Relaxed structures from a DFT study of Mg on Si's site next to Ti on Si's site in Si3N4 (P63/m)

They can include metastable forms and reference structures, such as a clean host or a free molecule. Learned potentials proposed many of the starting structures, and made any amorphous part.

A periodic cell (MgN96Si70Ti, charge -3, net moment 1 μB), relaxed in HSE06:
168
Lattice="0 -13.173 0 11.4082 -6.5865 0 -3.8027 6.5865 11.6245" pbc="T T T"
N 1.311 -11.102 0.447
N 8.626 -15.363 0.721
Si 5.409 -14.714 0.722
Si 10.006 -14.319 0.718
Mg 2.456 -14.21 0.729
N 5.232 -12.971 0.722
N 9.01 -11.184 0.703
Si -0.212 -10.483 0.68
Si 7.419 -10.503 0.718
N -0.027 -8.753 0.722
N 7.626 -8.785 0.732
N 4.823 -8.662 0.719
Si 1.575 -8.119 0.726
Si 9.228 -8.115 0.726
Si 6.265 -7.727 0.738
N 1.405 -6.387 0.734
N 9.035 -6.383 0.719
N 5.174 -4.734 0.749
Si 3.623 -3.913 0.737
N 0.918 -2.258 0.723
N 3.954 -2.306 0.719
N 10.407 -17.585 2.176
Si 7.819 -15.854 2.178
N 6.269 -15.12 2.193
N 9.949 -13.368 2.16
Si 5.216 -12.011 2.172
Si 9.825 -11.642 2.166
Ti 2.148 -11.449 2.192
N 6.676 -11.037 2.171
N 4.003 -10.862 2.179
Si 4.067 -9.206 2.183
N 2.417 -8.6 2.179
N 10.023 -8.566 2.202
N 6.259 -6.8 2.206
Si 1.387 -5.433 2.186
Si 9.01 -5.431 2.178
Si 6.026 -5.085 2.192
N 0.001 -4.415 2.216
N 2.795 -4.434 2.19
N 7.616 -4.399 2.183
Si 0.226 -2.677 2.168
N 2.377 -13.267 2.413
N 8.626 -15.362 3.631
Si 5.388 -14.687 3.624
Si 10.005 -14.315 3.605
N 5.261 -12.961 3.636
N 9 -11.188 3.622
Si 7.415 -10.502 3.622
N -0.032 -8.747 3.612
Si 1.577 -8.131 3.636
Si 9.208 -8.106 3.643
N 1.418 -6.397 3.635
N 9.02 -6.378 3.643
N 5.172 -4.628 3.634
Si 3.586 -3.893 3.628
Si -0.229 -10.47 3.669
N 7.616 -8.785 3.659
N 4.819 -8.687 3.66
Si 6.252 -7.734 3.658
N 1.023 -2.211 3.663
N 3.804 -2.19 3.685
Si 2.404 -1.118 3.674
N 1.307 -11.047 3.916
Si 5.181 -12.014 5.074
N 3.804 -10.974 5.123
N 6.584 -10.984 5.069
Si 4.009 -9.258 5.086
N 2.436 -8.534 5.093
N -1.428 -6.79 5.05
N 6.218 -6.782 5.107
Si 1.388 -5.443 5.083
Si 8.966 -5.425 5.096
Si -1.583 -5.066 5.06
Si 5.999 -5.064 5.086
N 0.007 -4.406 5.103
N 2.788 -4.42 5.089
N 7.582 -4.394 5.08
Si 0.222 -2.686 5.096
Si 7.809 -2.682 5.078
N -1.368 -1.97 5.102
N 6.228 -1.975 5.085
N -1.09 2.215 5.122
Si 2.195 -11.659 5.173
N 2.385 -0.211 5.183
N 8.616 -15.356 6.522
N 5.221 -12.968 6.532
N 8.975 -11.192 6.486
Si 7.392 -10.494 6.518
N -0.001 -8.788 6.509
N 4.822 -8.757 6.541
N 7.607 -8.778 6.547
Si 1.589 -8.111 6.54
Si 9.201 -8.104 6.546
Si -1.387 -7.754 6.49
Si 6.225 -7.74 6.548
N 1.411 -6.386 6.54
N 9.005 -6.381 6.547
N 5.165 -4.621 6.539
Si 3.582 -3.91 6.541
Si 5.393 -1.522 6.532
N 1.362 -11.213 6.637
Si -0.216 -10.506 6.552
N 1.021 -2.195 6.565
N 3.803 -2.201 6.569
Si 2.418 -1.162 6.585
N -1.424 -6.798 7.899
Si -1.602 -5.077 7.931
Si 5.18 -12.019 7.982
N 3.798 -10.981 8.012
N 6.568 -10.984 7.961
Si 4.01 -9.265 7.99
N 2.431 -8.554 7.989
N 6.188 -6.786 7.993
Si 1.375 -5.437 7.993
Si 6.011 -5.061 7.986
N -0.006 -4.399 7.98
N 2.776 -4.411 7.991
N 7.599 -4.39 7.97
Si 0.207 -2.684 8.008
Si 7.823 -2.671 7.991
N -1.368 -1.956 7.995
N 6.229 -1.974 7.982
N 2.408 -0.21 8.034
Si -2.425 1.161 8
N -1.028 2.178 8.011
Si 2.204 1.512 8.051
N -2.439 -4.531 9.312
Si 7.381 -10.479 9.416
N 0.005 -8.779 9.4
N 4.829 -8.77 9.432
N 7.597 -8.762 9.44
Si -1.379 -7.708 9.397
Si 6.216 -7.736 9.444
N 1.441 -6.373 9.438
N 5.17 -4.621 9.432
Si 3.583 -3.922 9.448
N 1.018 -2.156 9.45
N 3.804 -2.211 9.442
Si -2.214 -1.516 9.446
Si 5.393 -1.528 9.438
N -2.402 0.204 9.442
N 5.213 0.199 9.431
N -2.78 4.404 9.428
Si 1.592 -8.101 9.45
Si 2.436 -1.165 9.464
N 1.367 1.961 9.49
Si -0.217 2.688 9.468
N -1.329 -6.657 10.653
N 6.521 -10.949 10.849
Si -1.594 -5.027 10.756
N 7.606 -4.415 10.844
Si 5.175 -12.017 10.885
N 3.791 -10.984 10.904
Si 4.021 -9.27 10.888
N 2.473 -8.529 10.877
N 6.163 -6.789 10.889
Si 1.35 -5.428 10.903
Si 6.025 -5.062 10.879
N 2.784 -4.411 10.902
N 0.016 -4.336 10.869
Si 7.824 -2.68 10.913
Si 0.216 -2.64 10.911
N 6.215 -1.987 10.875
N -1.368 -1.931 10.895
N 2.455 -0.213 10.901
Si -2.415 1.154 10.902
Si 2.21 1.5 10.926
N -1.008 2.149 10.908

A periodic cell (MgN96Si70Ti, charge -1, net moment 1 μB), relaxed in HSE06:
168
Lattice="0 -13.173 0 11.4082 -6.5865 0 -3.8027 6.5865 11.6245" pbc="T T T"
N 8.619 -15.342 0.726
Si 5.393 -14.688 0.728
Si 10.025 -14.327 0.731
N 5.218 -12.963 0.724
N 1.36 -11.205 0.661
N 8.978 -11.198 0.718
Si -0.219 -10.494 0.706
Si 7.392 -10.496 0.721
N -0.001 -8.777 0.732
N 4.821 -8.773 0.742
N 7.605 -8.783 0.712
Si 1.594 -8.107 0.731
Si 9.196 -8.107 0.717
N 1.411 -6.38 0.736
N 9.017 -6.383 0.72
Si 3.59 -3.91 0.747
N 1.015 -2.184 0.705
N 3.802 -2.195 0.73
Si 2.413 -1.159 0.68
Si 6.217 -7.747 0.757
N 5.169 -4.616 0.771
N 10.332 -17.546 2.143
N 2.387 -13.385 2.1
Si 2.195 -11.656 2.11
Si 7.814 -15.854 2.173
N 6.229 -15.145 2.179
N 9.986 -13.368 2.173
Si 5.182 -12.012 2.177
Si 9.824 -11.643 2.166
N 3.796 -10.981 2.174
N 6.586 -10.99 2.174
Si 4.008 -9.263 2.189
N 10.034 -8.561 2.163
N 2.43 -8.546 2.182
N 6.215 -6.79 2.2
Si 1.386 -5.433 2.188
Si 8.971 -5.432 2.169
Si 6.009 -5.071 2.204
N 0.007 -4.394 2.156
N 2.788 -4.407 2.202
N 7.592 -4.393 2.188
Si 0.215 -2.675 2.171
N 1.31 -11.081 3.432
N 8.631 -15.357 3.621
Si 5.407 -14.68 3.633
Si 10.009 -14.305 3.627
N 5.252 -12.96 3.625
N 8.993 -11.196 3.611
Si -0.256 -10.453 3.584
Si 7.413 -10.5 3.621
N 7.613 -8.786 3.611
N -0.025 -8.745 3.634
N 4.819 -8.716 3.628
Si 1.583 -8.118 3.632
Si 9.203 -8.108 3.621
Si 6.246 -7.743 3.637
N 1.421 -6.389 3.636
N 9.033 -6.378 3.625
N 1.02 -2.189 3.615
Si 2.408 -1.138 3.576
N 5.187 -4.624 3.662
Si 3.602 -3.917 3.653
N 3.814 -2.195 3.683
N 2.434 -0.087 4.858
N -0.004 -4.414 5.037
Si 5.227 -12.006 5.079
Ti 2.17 -11.524 5.06
N 6.655 -11.02 5.078
N 3.952 -10.896 5.096
Si 4.053 -9.209 5.097
N 2.413 -8.597 5.091
N -1.447 -6.784 5.079
N 6.252 -6.805 5.088
Si 1.372 -5.436 5.085
Si 9.022 -5.44 5.088
Si -1.591 -5.058 5.07
Si 6.047 -5.094 5.093
N 2.799 -4.44 5.093
N 7.63 -4.402 5.087
Si 0.208 -2.684 5.099
Si 7.841 -2.691 5.076
N -1.391 -1.983 5.064
N 6.272 -1.956 5.072
N -0.987 2.181 5.087
N 8.632 -15.365 6.532
N 5.228 -12.963 6.536
N 9.001 -11.19 6.53
Si 7.416 -10.497 6.535
N -0.019 -8.759 6.539
N 7.623 -8.783 6.542
Si 1.58 -8.114 6.546
Si 9.224 -8.118 6.541
Si -1.395 -7.729 6.526
N 1.407 -6.386 6.536
N 9.046 -6.383 6.546
N 5.196 -4.722 6.545
Si 3.626 -4.013 6.543
N 0.915 -2.266 6.538
N 3.955 -2.306 6.539
Si 5.49 -1.495 6.537
Si -0.234 -10.475 6.592
N 4.823 -8.682 6.554
Si 6.261 -7.733 6.553
Mg 2.395 -1.027 6.555
N 1.319 -11.138 6.73
Si 5.155 -11.998 7.99
N 6.583 -10.991 7.974
N 3.814 -10.917 8.011
Si 4.02 -9.219 7.996
N 2.428 -8.529 7.999
N -1.436 -6.791 7.974
N 6.246 -6.803 8.017
Si 1.373 -5.439 7.995
Si -1.588 -5.064 7.981
Si 6.028 -5.093 8.006
N -0.003 -4.417 8.03
N 2.8 -4.444 7.993
N 7.604 -4.402 7.991
Si 0.208 -2.684 7.978
Si 7.839 -2.695 7.991
N -1.393 -1.988 8.015
N 6.272 -1.954 8
Si -2.422 1.145 8.007
N -1.067 2.213 8.038
Si 2.209 1.574 8.114
N 2.465 -0.057 8.218
Si 7.387 -10.503 9.43
N -0.011 -8.762 9.443
Si -1.39 -7.735 9.421
N -2.439 -4.619 9.419
N 5.177 -4.623 9.442
Si 3.593 -3.91 9.437
N 3.805 -2.19 9.381
Si 5.4 -1.502 9.433
N 5.241 0.218 9.443
N -2.78 4.402 9.442
N 7.605 -8.79 9.465
N 4.818 -8.734 9.458
Si 1.588 -8.106 9.452
Si 6.237 -7.747 9.464
N 1.412 -6.382 9.45
N 1.024 -2.185 9.455
Si -2.212 -1.528 9.455
Si 2.405 -1.112 9.476
N -2.393 0.2 9.461
Si -0.226 2.699 9.481
N 1.366 2.063 9.553
Si 5.18 -12.014 10.894
N 3.799 -10.977 10.917
N 6.572 -10.985 10.882
Si 4.009 -9.26 10.899
N 2.429 -8.547 10.905
N -1.414 -6.79 10.862
N 6.203 -6.789 10.908
Si 1.377 -5.428 10.895
Si -1.595 -5.065 10.859
Si 6.011 -5.067 10.896
N -0.003 -4.392 10.901
N 2.785 -4.406 10.891
N 7.598 -4.394 10.888
Si 0.216 -2.674 10.899
Si 7.81 -2.68 10.887
N -1.373 -1.971 10.909
N 6.224 -1.973 10.886
Si -2.427 1.155 10.909
Si 2.203 1.517 10.947
N -1.037 2.187 10.928
N 2.383 -0.208 10.968

A periodic cell (MgN96Si70Ti, charge +1, net moment 1 μB), relaxed in HSE06:
168
Lattice="0 -13.173 0 11.4082 -6.5865 0 -3.8027 6.5865 11.6245" pbc="T T T"
N 1.267 -11.171 0.592
Si 11.116 -17.055 0.689
N 8.618 -15.34 0.707
Si 5.392 -14.693 0.735
Si 10.01 -14.31 0.717
N 9.015 -11.188 0.709
Si 7.442 -10.491 0.711
N -0.022 -8.762 0.724
N 7.632 -8.782 0.729
Si 1.571 -8.12 0.722
Si 9.22 -8.092 0.713
Si 6.269 -7.737 0.741
N 1.422 -6.395 0.739
N 9.008 -6.374 0.701
N 5.164 -4.629 0.745
Si 3.59 -3.918 0.731
N 1.023 -2.189 0.71
N 3.815 -2.205 0.708
Si 2.427 -1.178 0.704
N 5.202 -12.932 0.783
N 4.841 -8.775 0.77
N 10.279 -17.51 2.137
Si 7.833 -15.854 2.163
N 6.239 -15.174 2.161
N 2.435 -13.471 2.179
N 9.976 -13.36 2.168
Ti 2.193 -11.583 2.172
Si 9.844 -11.641 2.163
N 6.687 -10.993 2.186
N 2.415 -8.635 2.178
N 10.06 -8.539 2.169
N 6.283 -6.759 2.163
Si 1.398 -5.446 2.187
Si 8.953 -5.427 2.158
Si 6.015 -5.052 2.18
N 0.027 -4.399 2.175
N 2.792 -4.42 2.19
N 7.589 -4.381 2.174
Si 0.221 -2.684 2.164
Si 5.352 -12.047 2.25
Si 4.073 -9.105 2.257
N 4.044 -10.87 2.854
N 1.184 -11.165 3.51
N 8.61 -15.33 3.625
Si 5.434 -14.765 3.626
Si 9.997 -14.294 3.625
N 5.353 -13.042 3.63
N 9.049 -11.162 3.624
Si 7.488 -10.457 3.631
Si -0.337 -10.449 3.612
N 7.649 -8.75 3.636
N -0.043 -8.747 3.626
N 4.829 -8.472 3.634
Si 1.556 -8.142 3.637
Si 9.247 -8.079 3.63
Si 6.33 -7.644 3.641
N 1.442 -6.408 3.639
N 9.024 -6.364 3.626
N 5.183 -4.649 3.645
Si 3.606 -3.955 3.642
N 1.017 -2.208 3.637
N 3.841 -2.241 3.63
Si 2.44 -1.256 3.592
N 4.078 -10.865 4.406
Si 5.351 -12.032 5
Si 4.072 -9.123 5.01
Mg 2.246 -11.51 5.107
N 6.707 -11.006 5.077
N 2.417 -8.633 5.086
N -1.431 -6.774 5.08
N 6.28 -6.761 5.119
Si 1.398 -5.453 5.096
Si 8.979 -5.423 5.094
Si -1.565 -5.057 5.085
Si 6.028 -5.052 5.104
N 0.028 -4.405 5.102
N 2.79 -4.419 5.095
N 7.605 -4.381 5.083
Si 0.222 -2.693 5.101
Si 7.833 -2.678 5.087
N -1.344 -1.954 5.092
N 6.233 -2.002 5.096
N 2.457 -0.364 5.091
N -1.078 2.226 5.101
N 8.614 -15.331 6.535
N 5.168 -12.926 6.465
N 9.025 -11.182 6.538
Si 7.447 -10.492 6.548
N -0.025 -8.765 6.525
N 4.838 -8.786 6.503
N 7.633 -8.781 6.543
Si 9.222 -8.089 6.546
Si -1.392 -7.73 6.529
Si 6.262 -7.741 6.541
N 1.425 -6.399 6.547
N 5.17 -4.63 6.543
Si 3.597 -3.929 6.549
Si 5.395 -1.511 6.524
Si -0.251 -10.489 6.577
Si 1.569 -8.135 6.55
N 9.019 -6.372 6.55
N 1.014 -2.197 6.568
N 3.818 -2.209 6.57
Si 2.421 -1.212 6.61
N 1.264 -11.169 6.711
N 3.769 -10.978 7.873
Si 5.165 -12 7.954
N 6.586 -11.004 7.961
Si 3.995 -9.261 7.968
N 2.431 -8.531 7.999
N -1.407 -6.791 7.984
N 6.184 -6.804 7.991
Si 1.388 -5.443 8.004
Si -1.578 -5.074 7.984
Si 6 -5.077 7.993
N 0.011 -4.399 8.037
N 2.785 -4.418 7.999
N 7.575 -4.387 7.987
Si 0.203 -2.684 8.028
Si 7.812 -2.671 7.983
N -1.367 -1.964 8.005
N 6.233 -1.93 7.976
N 2.393 -0.224 8.026
Si -2.447 1.166 8.008
Si 2.145 1.512 8.018
N -1.099 2.228 8.032
Si 7.383 -10.503 9.426
N 0.002 -8.782 9.442
N 4.812 -8.779 9.421
N 7.602 -8.789 9.44
Si 6.216 -7.754 9.441
Si -1.381 -7.748 9.43
N -2.433 -4.618 9.408
N 5.17 -4.62 9.443
Si -2.218 -1.517 9.449
Si 5.39 -1.507 9.432
N 5.179 0.218 9.407
N -2.79 4.417 9.434
Si 1.585 -8.097 9.454
N 1.394 -6.366 9.476
Si 3.591 -3.915 9.45
N 1.019 -2.203 9.486
N 3.803 -2.202 9.457
Si 2.42 -1.167 9.474
N -2.409 0.202 9.454
N 1.355 1.953 9.496
Si -0.225 2.674 9.454
Si 5.152 -12.012 10.868
N 3.773 -10.974 10.878
N 6.525 -10.969 10.851
Si 4.003 -9.259 10.884
N 2.431 -8.521 10.905
N -1.405 -6.798 10.883
N 6.184 -6.792 10.883
Si 1.378 -5.42 10.931
Si -1.635 -5.08 10.865
Si 6.026 -5.068 10.88
N 2.783 -4.407 10.913
N 7.611 -4.395 10.89
Si 0.197 -2.671 10.938
Si 7.818 -2.678 10.881
N -1.377 -1.965 10.906
N 6.238 -1.955 10.879
N 2.39 -0.218 10.92
Si -2.419 1.15 10.906
Si 2.19 1.509 10.921
N -1.027 2.177 10.914
N -0.029 -4.393 11.058

A periodic cell (MgN96Si70Ti), relaxed in HSE06:
168
Lattice="0 -13.173 0 11.4082 -6.5865 0 -3.8027 6.5865 11.6245" pbc="T T T"
N 1.27 -11.169 0.589
Si 11.121 -17.055 0.692
N 8.618 -15.341 0.709
Si 5.39 -14.695 0.738
Si 10.009 -14.311 0.719
N 9.012 -11.188 0.706
Si 7.44 -10.49 0.71
N -0.021 -8.761 0.725
N 7.634 -8.782 0.73
Si 1.574 -8.119 0.72
Si 9.224 -8.095 0.717
Si 6.268 -7.739 0.733
N 1.418 -6.395 0.733
N 9.012 -6.375 0.703
N 5.166 -4.632 0.742
Si 3.59 -3.918 0.73
N 1.025 -2.196 0.712
N 3.814 -2.206 0.701
Si 2.425 -1.179 0.724
N 5.205 -12.933 0.785
N 4.842 -8.779 0.768
N 10.276 -17.506 2.136
Si 7.829 -15.854 2.165
N 6.237 -15.176 2.162
N 2.426 -13.472 2.192
N 9.965 -13.359 2.167
Ti 2.198 -11.59 2.173
Si 9.84 -11.638 2.162
N 6.685 -10.99 2.184
N 2.42 -8.62 2.176
N 10.064 -8.543 2.17
N 6.281 -6.764 2.159
Si 1.395 -5.447 2.185
Si 8.954 -5.427 2.159
Si 6.012 -5.054 2.181
N 0.021 -4.405 2.165
N 2.794 -4.433 2.183
N 7.588 -4.384 2.175
Si 0.234 -2.689 2.175
Si 5.353 -12.051 2.258
Si 4.072 -9.11 2.258
N 4.043 -10.873 2.855
N 1.192 -11.113 3.488
N 8.608 -15.333 3.626
Si 5.416 -14.773 3.63
Si 9.988 -14.287 3.628
N 5.374 -13.045 3.63
N 9.042 -11.161 3.624
Si 7.479 -10.458 3.634
Si -0.335 -10.436 3.609
N 7.65 -8.75 3.635
N -0.05 -8.733 3.625
N 4.83 -8.481 3.637
Si 1.555 -8.136 3.637
Si 9.252 -8.082 3.631
Si 6.328 -7.648 3.639
N 1.432 -6.404 3.637
N 9.027 -6.365 3.626
N 5.18 -4.657 3.643
Si 3.601 -3.945 3.638
N 3.837 -2.251 3.611
N 1.033 -2.235 3.63
Si 2.439 -1.213 3.666
N 4.053 -10.873 4.411
Si 5.327 -12.044 5.006
Si 4.06 -9.138 5.01
Mg 2.187 -11.604 5.095
N 6.688 -11.001 5.077
N 2.419 -8.607 5.084
N -1.446 -6.768 5.081
N 6.281 -6.764 5.117
Si 1.397 -5.449 5.096
Si 8.986 -5.422 5.093
Si 6.025 -5.053 5.102
Si -1.565 -5.049 5.085
N 0.025 -4.404 5.102
N 2.795 -4.431 5.094
N 7.607 -4.384 5.082
Si 0.241 -2.685 5.1
Si 7.824 -2.678 5.088
N -1.34 -1.956 5.091
N 6.229 -2.01 5.098
N 2.45 -0.346 5.087
N -1.068 2.226 5.1
N 8.611 -15.334 6.537
N 5.207 -12.931 6.481
N 9.02 -11.181 6.539
Si 7.44 -10.493 6.545
N -0.032 -8.751 6.523
N 4.836 -8.789 6.502
N 7.634 -8.781 6.542
Si 1.569 -8.135 6.549
Si 9.227 -8.093 6.543
Si -1.401 -7.724 6.53
Si 6.259 -7.745 6.538
N 1.417 -6.398 6.548
N 9.023 -6.373 6.548
N 5.169 -4.637 6.542
Si 3.593 -3.919 6.55
Si 5.382 -1.52 6.526
Si 2.425 -1.172 6.53
Si -0.239 -10.476 6.577
N 1.03 -2.22 6.571
N 3.818 -2.218 6.588
N 1.294 -11.091 6.72
N 3.783 -10.979 7.887
Si 5.174 -12.005 7.956
N 6.589 -10.997 7.967
Si 3.996 -9.264 7.968
N 2.438 -8.521 8.001
N -1.417 -6.791 7.989
N 6.184 -6.807 7.99
Si 1.386 -5.445 8.005
Si -1.58 -5.072 7.986
Si 5.999 -5.077 7.989
N 0.007 -4.405 8.044
N 2.786 -4.429 8.002
N 7.578 -4.39 7.987
Si 0.218 -2.688 8.014
Si 7.809 -2.672 7.985
N -1.362 -1.968 8.003
N 6.234 -1.938 7.981
N 2.386 -0.219 8.005
Si -2.442 1.166 8.003
Si 2.154 1.515 8.008
N -1.092 2.225 8.027
Si 7.385 -10.5 9.429
N 0.004 -8.783 9.438
N 4.814 -8.778 9.424
N 7.606 -8.786 9.442
Si 6.218 -7.754 9.441
Si -1.381 -7.749 9.435
N -2.434 -4.618 9.411
N 5.171 -4.621 9.442
Si 3.589 -3.913 9.446
Si -2.211 -1.518 9.444
Si 5.389 -1.512 9.432
Si 2.418 -1.162 9.448
N 5.189 0.216 9.412
N -2.788 4.413 9.436
Si 1.587 -8.097 9.454
N 1.391 -6.368 9.48
N 1.021 -2.206 9.482
N 3.802 -2.201 9.462
N -2.404 0.202 9.45
N 1.361 1.954 9.494
Si -0.217 2.671 9.45
Si 5.156 -12.013 10.869
N 3.776 -10.976 10.882
N 6.526 -10.966 10.854
Si 4.004 -9.261 10.885
N 2.433 -8.522 10.906
N -1.407 -6.801 10.89
N 6.184 -6.793 10.884
Si 1.378 -5.421 10.933
Si -1.634 -5.083 10.866
Si 6.026 -5.067 10.879
N 2.783 -4.408 10.912
N 7.612 -4.397 10.885
Si 0.201 -2.672 10.933
Si 7.821 -2.679 10.885
N -1.373 -1.964 10.904
N 6.24 -1.959 10.882
N 2.39 -0.221 10.911
Si -2.417 1.15 10.903
Si 2.192 1.505 10.918
N -1.024 2.174 10.91
N -0.028 -4.395 11.058

A periodic cell (MgN96Si70Ti, charge -1, net moment 1 μB), relaxed in HSE06:
168
Lattice="0 -13.173 0 11.4082 -6.5865 0 -3.8027 6.5865 11.6245" pbc="T T T"
N 1.278 -11.161 0.566
Si 11.134 -17.05 0.687
N 8.616 -15.339 0.717
Si 5.397 -14.691 0.729
Si 10.011 -14.31 0.724
N 5.228 -12.957 0.747
N 9.01 -11.18 0.705
Si 7.427 -10.493 0.717
N -0.018 -8.755 0.722
N 7.627 -8.78 0.728
N 4.833 -8.736 0.733
Si 1.584 -8.112 0.725
Si 9.216 -8.097 0.721
Si 6.254 -7.738 0.727
N 1.411 -6.387 0.727
N 9.015 -6.374 0.71
N 5.171 -4.638 0.747
Si 3.596 -3.922 0.731
N 1.026 -2.2 0.706
N 3.82 -2.212 0.695
Si 2.43 -1.185 0.718
N 10.292 -17.506 2.137
Si 7.818 -15.85 2.172
N 6.235 -15.152 2.171
N 2.41 -13.497 2.188
N 9.961 -13.356 2.168
Si 5.274 -12.012 2.207
Ti 2.182 -11.614 2.16
Si 9.838 -11.635 2.159
N 6.684 -11.013 2.182
Si 4.055 -9.199 2.207
N 2.43 -8.571 2.176
N 10.061 -8.541 2.171
N 6.253 -6.785 2.174
Si 1.393 -5.443 2.181
Si 8.964 -5.42 2.164
Si 6.012 -5.072 2.189
N 0.019 -4.403 2.154
N 2.796 -4.431 2.183
N 7.586 -4.386 2.178
Si 0.23 -2.688 2.171
N 3.977 -10.903 2.343
N 1.22 -11.068 3.512
N 8.608 -15.333 3.628
Si 5.402 -14.721 3.631
Si 9.99 -14.285 3.628
N 5.292 -12.989 3.633
N 9.048 -11.157 3.618
Si 7.468 -10.48 3.625
Si -0.31 -10.427 3.612
N 7.646 -8.765 3.635
N -0.046 -8.719 3.627
N 4.836 -8.63 3.641
Si 1.569 -8.125 3.632
Si 9.24 -8.086 3.632
Si 6.286 -7.704 3.64
N 1.419 -6.39 3.634
N 9.032 -6.364 3.627
N 5.178 -4.661 3.644
Si 3.605 -3.941 3.637
N 1.029 -2.245 3.626
N 3.84 -2.25 3.611
Si 2.436 -1.223 3.661
N 4.004 -10.893 5.031
Si 5.309 -12.037 5.069
Mg 2.137 -11.636 5.118
N 6.706 -11.026 5.072
Si 4.051 -9.159 5.079
N 2.425 -8.562 5.086
N -1.454 -6.764 5.081
N 6.258 -6.781 5.103
Si 1.394 -5.445 5.092
Si 8.99 -5.416 5.091
Si 6.023 -5.068 5.096
Si -1.568 -5.044 5.08
N 0.022 -4.401 5.099
N 2.797 -4.43 5.093
N 7.602 -4.386 5.084
Si 0.239 -2.683 5.097
Si 7.816 -2.675 5.085
N -1.342 -1.952 5.09
N 6.228 -1.99 5.09
N 2.431 -0.369 5.085
N -1.066 2.232 5.101
N 8.608 -15.332 6.535
N 5.249 -12.967 6.524
N 9.02 -11.173 6.535
Si 7.437 -10.489 6.536
N 7.632 -8.774 6.543
N -0.035 -8.745 6.526
N 4.831 -8.712 6.55
Si 1.57 -8.127 6.544
Si 9.225 -8.092 6.541
Si -1.403 -7.72 6.528
N 1.411 -6.391 6.545
N 9.023 -6.371 6.546
N 5.172 -4.643 6.541
Si 3.596 -3.924 6.549
Si 5.392 -1.533 6.539
Si 2.43 -1.179 6.53
Si -0.245 -10.468 6.583
Si 6.261 -7.728 6.551
N 1.031 -2.221 6.569
N 3.823 -2.226 6.591
N 1.275 -11.095 6.746
N 3.793 -10.973 7.927
Si 5.182 -12.011 7.968
N 6.587 -10.987 7.964
Si 4.004 -9.25 7.984
N 2.433 -8.529 7.999
N -1.42 -6.787 7.986
N 6.215 -6.789 8.004
Si 1.384 -5.444 8
Si -1.58 -5.067 7.978
Si 6.005 -5.068 7.993
N 0.007 -4.402 8.024
N 2.787 -4.429 8.001
N 7.583 -4.387 7.986
Si 0.219 -2.686 8.009
Si 7.817 -2.674 7.988
N -1.362 -1.965 8
N 6.235 -1.965 7.994
N 2.401 -0.213 8
Si -2.442 1.165 8.004
Si 2.161 1.521 8.015
N -1.101 2.233 8.033
Si 7.386 -10.496 9.425
N 0.003 -8.783 9.437
N 4.819 -8.763 9.438
N 7.608 -8.782 9.443
Si 1.589 -8.103 9.45
Si -1.378 -7.745 9.435
Si 6.226 -7.745 9.447
N -2.438 -4.618 9.399
N 5.171 -4.617 9.442
Si 3.587 -3.91 9.448
Si -2.208 -1.519 9.446
Si 5.392 -1.517 9.438
Si 2.425 -1.153 9.444
N -2.402 0.202 9.449
N 5.204 0.212 9.424
N -2.786 4.417 9.437
N 1.4 -6.378 9.463
N 1.024 -2.186 9.465
N 3.805 -2.199 9.461
N 1.362 1.953 9.502
Si -0.216 2.671 9.452
Si -1.618 -5.072 10.849
Si 5.162 -12.013 10.876
N 3.785 -10.974 10.889
N 6.528 -10.96 10.853
Si 4.009 -9.26 10.891
N 2.433 -8.544 10.899
N -1.404 -6.799 10.888
N 6.186 -6.787 10.891
Si 1.376 -5.427 10.916
Si 6.023 -5.062 10.881
N -0.016 -4.391 10.947
N 2.783 -4.408 10.907
N 7.611 -4.394 10.876
Si 0.211 -2.67 10.915
Si 7.82 -2.678 10.884
N -1.372 -1.963 10.9
N 6.239 -1.96 10.888
N 2.414 -0.21 10.904
Si -2.418 1.152 10.901
Si 2.2 1.509 10.921
N -1.022 2.172 10.911
